Crystal & Space group & Case & Functional & Result \\
\hline
cubic K3BiO3 & #217 & - & r2SCAN & elastic constant C11 54.9 GPa; elastic constant C12 16.5 GPa; elastic constant C44 14.0 GPa \\
triclinic C16H28N6O16U2 & #2 & - & r2SCAN+rVV10 & n(U 5f) per atom summed over filled states 2.6; band center ε_5f − E_VBM of occupied U states -2.10 eV; n(C 2p) per atom summed over filled states 2.7; band center ε_2p − E_VBM of occupied C states -4.92 eV; n(O 2p) per atom summed over filled states 4.4; band center ε_2p − E_VBM of occupied O states -3.43 eV \\
monoclinic Co2Ta4Se13 & #12 & - & r2SCAN+rVV10 & n(Co 3d) per atom summed over filled states 7.8; DOS-weighted average of E − EF over occupied Co 3d states -2.12 eV; n(Ta 5d) per atom summed over filled states 3.9; n(Se 4p) per atom summed over filled states 4.3; DOS-weighted average of E − EF over occupied Se 4p states -3.68 eV \\
tetragonal Ba2Pt4Zn3Sn & #115 & Mössbauer hyperfine parameters of 119Sn & r2SCAN & δIS (Sn, rel. to CaSnO3 or SnO2) 1.86 mm/s; tin quadrupole splitting Δ 0.53 mm/s; main component Vzz of the EFG tensor at Sn -6.37 ×10²¹ V/m²; tin electric field gradient (EFG) asymmetry parameter 0.00 \\
orthorhombic ThCo & #63 & - & r2SCAN & magnitude of CQ(Co) 44.3 MHz; highest ν_NQR(Co) 9.16 MHz \\
tetragonal Ca2Zn4Ga3Al & #115 & - & r2SCAN & product of resistivity and electron mean free path along the least favourable axis 14.7 ×10⁻¹⁶ Ω m² \\
orthorhombic CaHgSi & #63 & - & r2SCAN & spectral position of the reflectivity minimum 550 nm; dip reflectivity R_dip 43 % \\
Fe2PaVO8 & I-4m2 & - & r2SCAN+U shifted to the HSE06 gap & computed blueshift of the absorption onset from the bandgap 0.29 eV; direct absorption onset at α = 10 μm⁻¹ 2.88 eV; α_dir(589 nm) 0.88 per μm; ideal solar cell efficiency for a 0.5 μm thick absorber with direct absorption only 17.6 % \\
cubic CaAu6In & #200 & - & r2SCAN & minimum Au–Au interatomic distance 2.68 Å; closest Au–In contact distance 3.01 Å; closest Ca–Au contact distance 3.02 Å \\
Sr2MoO4 & Pbca & - & r2SCAN+U & incompressibility 131 GPa \\
orthorhombic Hg4As2O7 & #62 & - & HSE06 & computed electronic band gap 2.3 eV \\
triclinic NdVO3 & #2 & - & r2SCAN+U shifted to the HSE06 gap & n (λ = 589 nm, E at 32° to c) 2.18; index of refraction at 589 nm along a principal axis tilted 52° from a 2.22; n (λ = 589 nm, E at 44° to b) 2.54 \\
monoclinic Tl3Pr2PmS6 & #12 & - & r2SCAN+rVV10 shifted to the HSE06 gap & refractive index along the a axis at 589 nm 2.76; refractive index along the b axis at 589 nm 2.76; n(589 nm, E ⊥ ab) 2.79 \\
monoclinic Cu3AgIn & #12 & - & r2SCAN & plasma frequency ωp 5.82 eV; r.m.s. Fermi speed 8.46 ×10⁵ m/s; resistivity–mean free path product (ρλ) 13.0 ×10⁻¹⁶ Ω m²; plasma frequency along the direction where it is lowest 5.38 eV; highest plasma frequency ωp in any direction 6.55 eV; product of bulk resistivity and mean free path (ρ0λ) along the optimal axis 10.4 ×10⁻¹⁶ Ω m² \\
tetragonal IrPt4 & #87 & - & r2SCAN & spectral reflectance R(λ) at 450 nm 75 %; spectral reflectance R(λ) at 550 nm 77 %; spectral reflectance R(λ) at 633 nm 79 %; spectral reflectance R(λ) at 650 nm 80 % \\
YCoF7 & P21/c & - & r2SCAN+U & mh at 16° to the (001) plane normal 7.4 m_0; b-axis hole mass mh,b 24 m_0 \\